DFT results

IrRh2Al3 (Cmmm) by DFT-r2SCAN => mean density of states in a window of roughly ±0.2 eV centred on E_F 0.287 states/eV per atom, direction-averaged Drude plasma frequency 4.605 eV, direction-averaged resistivity scaling figure of merit (ρ_0λ) 19.46 10⁻¹⁶ Ω m²
SrAuIn₂Ge (#107) by DFT-HSE06 => mean density of states in a window of roughly ±0.2 eV centred on E_F 0.216 states/eV per atom
RuIrO₄ (#65) by DFT-r2SCAN => mean density of states in a window of roughly ±0.2 eV centred on E_F 0.438 states/eV per atom
SnMoS4 (Cm), +4.5% biaxial strain in the (100) plane, other dimensions held by DFT (LDA) => mean density of states in a window of roughly ±0.2 eV centred on E_F 0.409 states/eV per atom, energy difference ΔE with respect to the unstrained lattice 34.97 meV/atom, mean in-plane stress σ_∥ (positive = tensile) 5.633 GPa
theta-tantalum nitride, (101̄0) biaxial strain, ε = +1.5% by DFT-HSE06 => mean density of states in a window of roughly ±0.2 eV centred on E_F 0.013 states/eV per atom, energy difference ΔE with respect to the unstrained lattice 12.56 meV/atom, mean in-plane stress σ_∥ (positive = tensile) 12.30 GPa
Mn₂C (#140) by DFT-r2SCAN => mean density of states in a window of roughly ±0.2 eV centred on E_F 0.577 states/eV per atom, spin polarisation in the vicinity of the Fermi level 16.93 %, largest local magnetic moment (spin contribution) 2.650 Bohr magnetons
Hf₂Zr₂O (#164) by r2SCAN+rVV10 => mean density of states in a window of roughly ±0.2 eV centred on E_F 0.685 states/eV per atom
Ru₂NiAl₃ (#123) by mBEEF => mean density of states in a window of roughly ±0.2 eV centred on E_F 0.486 states/eV per atom
Ti₃Ru₃BP₂ (#189), same cell size and shape as Sc₃Ru₃BP₂ by DFT-HSE06 => mean density of states in a window of roughly ±0.2 eV centred on E_F 0.561 states/eV per atom
W2TaAl3 (Cmmm) by WC => mean density of states in a window of roughly ±0.2 eV centred on E_F 0.511 states/eV per atom
TaSi₂C₃ (#156) by TM => mean density of states in a window of roughly ±0.2 eV centred on E_F 0.393 states/eV per atom
ordered Sn₀.₂Ge₀.₈ (#160) by OFR2 => mean density of states in a window of roughly ±0.2 eV centred on E_F 0.040 states/eV per atom